First-principles data

initially clean a-InGaZnO4 after O → 2 Cl exchange at 1.7 O sites per nm², removal of one surface atom as ZnCl2(g), 1.16 nm² cell by RPBE//r2SCAN+rVV10 (remark: not checked against measurements; an upper bound; one patch of a glass that a learned potential made) -> removal energy (at the easiest site found, with any ligands taken from the surface) 1.62 eV
rearranged form of amorphous SiO2 with F, one impact of a neutral 25 eV Ar atom, incident along the normal, aimed at a point 0.1 Å from the middle of the widest gap between the top atoms, on a line that passes 1.84 Å from F 0.5 Å below the top and 1.56 Å from O 1.2 Å below the top, slab at 0 K by r2SCAN molecular dynamics (remark: one trajectory, not a mean; a learned potential made the glass) -> greatest depth of the Ar (below the host's highest atom, negative above it) 2.98 Å, closest approach of the projectile to any F atom 2.05 Å, closest approach of the projectile to any O atom 1.73 Å, closest approach of the projectile to any Si atom 1.98 Å